Within rev-vdW-DF2//r2SCAN+rVV10, the etch step SF4(g) → F (on 1 Hf) + F (on 2 Hf) + SF2 (on 1 O), with the surface's Hf-O parted (SF4 breaking its S-F bond) on clean m-HfO2(001) (1.06 nm² cell) (remark: not checked against measurements; the surface is metastable, as it has a lower form) is found to have a reaction energy (from the separated reactants to the product) of -4.42 eV. O2 dissociation (O2* → 2 O*) on Ru(0001) with 5.9 preadsorbed CO per nm² (1.02 nm² cell) was studied in RPBE//rev-vdW-DF2 (remark: not checked against measurements; an adsorbed state may be short-lived), where its reaction energy (each species adsorbed separately) equals -3.36 eV. Within optB88-vdW//rev-vdW-DF2, conversion of the ring species cyclo[CCH2CH2CHCCH2CHCH]* to cyclo[CCH2CHCHCCH2CHCH]* with release of H* onto Rh(100) (remark: not checked against measurements) is found to have a reaction energy (each species adsorbed separately) of -0.15 eV. Within rev-vdW-DF2, the elementary step cyclo[C(CH3)(NCH3)N(CH3)SiH2]* → cyclo[C(CH3)(NCH3)N(CH3)SiH]* + H* on NiSi(010) with mixed Ni/Si termination (lattice setting b < a < c) (remark: not checked against measurements; a bond is so stretched that an adsorbate may be little more than its pieces) is found to have a reaction energy (each species adsorbed separately) of -0.56 eV. dissociation of Zn(Me-amd)(C2H5)* into Zn(C2H5)* and Me-amd* on Ni(111) (Me-amd: N,N'-dimethylacetamidinate) was studied in optB88-vdW//rev-vdW-DF2 (remark: this method puts whole depositions too far uphill), where its reaction energy (each species adsorbed separately) equals -0.31 eV. Within optB88-vdW//rev-vdW-DF2, NH2(ads) → NH(ads) + H(ads) on Al/Cu-terminated η2-CuAl(001) in the b < c < a axis setting (remark: not checked against measurements) is found to have a reaction energy (each species adsorbed separately) of 0.59 eV. Within optB88-vdW//rev-vdW-DF2, the surface reaction N(CH3)2* ⟶ CH3NCH2* + H* over Si-terminated MnP-type RhSi (011) (b < a < c) bearing 12.6 Si per nm² of precoverage (1.58 nm² cell) (remark: not checked against measurements; the surface itself rearranges; the search may have missed a lower arrangement of the layer) is found to have a reaction energy (each species adsorbed separately) of -0.29 eV. Within r2SCAN+rVV10//rev-vdW-DF2, the reaction HBr* → Br* + H* on Al-terminated γ-TiAl(110) precovered with 7.3 Br per nm² (1.37 nm² cell) (remark: not checked against measurements; the surface itself rearranges; an adsorbed state may be short-lived; the layer has a lower arrangement that the search missed; may include a further rebuilding of the surface; the slab's lower magnetic state isn't used) is found to have a reaction energy (each species adsorbed separately) of -2.06 eV. The etch step *Al + *NH2 + HI(g) → *Al-I + NH3(g) (HI turning NH2 into NH3) on AlN(10-10), with one NH2 on each top Al and one H on each top N (0.93 nm² cell) was studied in HSE06-D3(BJ)//r2SCAN+rVV10 (remark: not checked against measurements), where its reaction energy (from the separated reactants to the separated products) equals -0.89 eV and its reaction energy (from the separated reactants to the separated products, at the best site found) equals -0.98 eV. Within r2SCAN+rVV10//rev-vdW-DF2, the dissociation of adsorbed H2O to adsorbed OH and H on Mo(110) with 2.3 preadsorbed acetylacetonate ligands per nm² (1.75 nm² cell, acac: acetylacetonate) (remark: not checked against measurements; the layer rearranges into a lower form than its reference; the layer has a lower arrangement that the search missed) is found to have a reaction energy (each species adsorbed separately) of -1.27 eV. The reaction Cl* + H* → HCl(g) (recombinative desorption) at two top atoms that face each other across a trough (Ge-Cl and Ge-H) on Si(110) surface with its remaining dangling bonds terminated by H (1.25 nm² cell) was studied in r2SCAN+rVV10 (remark: not checked against measurements), where its reaction energy (to the separated products) equals 2.40 eV. Within optB88-vdW//rev-vdW-DF2, the reaction H2* + O* → OH* + H* on Si-terminated Mo3Si(110) precovered with 14.8 Si per nm² (1.35 nm² cell) (remark: not checked against measurements; the surface itself rearranges; the layer has a lower arrangement that the search missed) is found to have a reaction energy (each species adsorbed separately) of 0.37 eV. Within HSE06-D3(BJ)//r2SCAN+rVV10, the etch step (*O)2TiF2 + HF(g) + H2O(g) → (*O)TiF3 + *OH + H2O(g) (HF breaking the Ti-O back bond, with H2O as the proton's relay; once the site has reacted with 1 HF; Ti in place of the reacting Si atom; the site also has a dative bond to *OH) on α-cristobalite SiO2(101) at a single-silanol coverage of 4.9 groups/nm² (1.63 nm² cell) (remark: not checked against measurements; the path runs on past a lower adduct) is found to have a reaction energy (from the separated reactants to the separated products) of -0.34 eV, a reaction energy (from the separated reactants to the adsorbed products, before desorption) of -0.80 eV and a desorption energy of the gaseous product of 0.46 eV. the formation of CH3O* and H* from CH3OH* on the Ir(211) slab with EtCp preadsorbed at a surface density of 1.6 nm⁻² (1.82 nm² cell) was studied in RPBE//rev-vdW-DF2 (remark: not checked against measurements), where its reaction energy (each species adsorbed separately) equals -0.73 eV. the reaction TiCl4* + SiH3* → TiCl3* + SiH3Cl* on Si/Ti-terminated Ti5Si3(0001) was studied in optB88-vdW//rev-vdW-DF2 (remark: this method puts whole depositions too far uphill; the program warned about an electronic state), where its reaction energy (each species adsorbed separately) equals -0.67 eV. SiH2I2* dissociation to SiHI2* and H* on N(CH3)2-precovered (3.7 nm⁻²), Si-terminated C54-TiSi2(111) (1.36 nm² cell) was studied in RPBE//rev-vdW-DF2 (remark: not checked against measurements; it may split as it lands; the layer rearranges into a higher form than its reference, and a lower one may exist), where its reaction energy (each species adsorbed separately) equals 0.75 eV.